HISS predicts that Ni2PdCo in R3m, No. 160 (under biaxial strain of +2.4% in the (0001) plane, other dimensions fixed) (remark: doubtful: the cell isn't fully relaxed) has a magnetic moment of 1.01 μB/atom. G0W0+BSE predicts that CsI2 in C2/m has a binding energy of the lowest direct exciton of 1.145 eV. DFT-r2SCAN predicts that PtSrP in P6_3/mmc, No. 194 has a formation energy of -1.25 eV/atom. DFT-PBEsol predicts that TiNbGe in I4/mmm, No. 139 has a lowest optical phonon at the zone centre (negative if imaginary) of 108.5 cm⁻¹, a resistivity from phonons at 300 K (in the basal plane) of 18.73 μΩ cm, a resistivity from phonons at 300 K (along c) of 50.48 μΩ cm, an electron-phonon coupling constant λ of 0.306 and an electrons' mean free path at 300 K of 6.258 nm.